Q: What does r²SCAN give for Nb1 Ni3 Pt4 [I4/mmm]?
A: The logarithmic volume derivative of the magnetic moment is 2.32 and the incompressibility K is 233 GPa.

Q: What does r²SCAN+U give for Cd1 Hg2 Mn1 O6 [P-1]?
A: The average net Bader charge per Hg atom is 1.06 e, the average net Bader charge per Cd atom is 1.41 e, the average net Bader charge per Mn atom is 2.02 e and the average net Bader charge per O atom is -0.92 e.

Q: What does r²SCAN shifted to the HSE06 gap give for I1 O8 P2 Pu1 [C2/m]?
A: The refractive index at 589 nm at 9° to the c axis is 1.43, the refractive index n at 6° from [010] (λ = 589 nm) is 1.80 and the refractive index at 589 nm nearly normal to the bc plane is 2.32.

Task: estimate the r²SCAN result for Pd8Bi2Se [C2/m].
Answer: imaginary part of the dielectric constant due to interband transitions at 3 eV 13 and imaginary part of the dielectric constant due to interband transitions at 5 eV 6.3